PH3 adsorption complex on clean Ru(10-10), not dissociated, surface concentration 1.09E14 cm-2 by r²SCAN+rVV10 (remark: at best metastable, as a reacted form is lower in r2SCAN+rVV10) -> Bader net charge on the adsorbed molecule or its fragments 0.14 e, ΔΦ -0.57 eV
N2H4 adsorbate on Rh(211) with an existing adlayer of 1.7 C5H4Me per nm², simulation cell of 1.78 nm² in the surface plane by rev-vdW-DF2 (remark: the layer has a lower arrangement that the search missed) -> net adsorbate charge (Bader partitioning of the electron density) 0.20 e, Δφ on adsorption -0.54 eV, maximum harmonic vibrational wavenumber of the adsorbate 3415 cm⁻¹
iPrOH adsorbed on fluorinated monoclinic HfO2(001), with 7.6 bridging F per nm², not dissociated, surface concentration 0.95E14 cm-2 by r²SCAN+rVV10 (remark: one of several forms of this termination; the surface is metastable, as it has a lower form) -> Bader net charge on the adsorbed molecule or its fragments 0.07 e, ΔE_vac on adsorption -0.81 eV
MoH2Cp2 adsorbed on Mo(321) precovered with 10.8 NH per nm², 1.67 nm² cell by rev-vdW-DF2 (remark: a pose with a barely broken bond is lower; an adsorbed state may be short-lived) -> net adsorbate charge (Bader partitioning of the electron density) -0.01 e, Δφ on adsorption 0.07 eV, maximum harmonic vibrational wavenumber of the adsorbate 3171 cm⁻¹